intermediate in the aqueous cleavage of the Sn-O bond of Sn(CH3)2(OH)-OSn(OH)2CH3 (a cluster model of a tin-oxo resist) by HF with H3O⁺, 3 further explicit waters, etchant at 1 mol/L, its parts already together, a path on which the metal first binds the new group; at this point: with the bond whole and a new group other than water on the metal
functional: B3LYP-D4/C-PCM
r(Sn–O_leaving): 2.100 Å
new Sn–F bond length: 2.100 Å
angle between the newly formed bond and the leaving-group bond: 86 degrees

the first transition state in the aqueous cleavage of the Sn-O bond of Sn(OH)3-OSn(OH)3 (a cluster model of SnO2) by F⁻, 4 further explicit waters, etchant at 1 mol/L, a path on which the metal first binds the new group; at this point: Sn-F forms
functional: B3LYP-D4/C-PCM
r(Sn–O_leaving): 2.157 Å
unsigned wavenumber of the imaginary mode: 82 cm-1
tin–fluorine separation along the forming bond: 3.027 Å
angle between the forming bond and the leaving-group bond: 74 degrees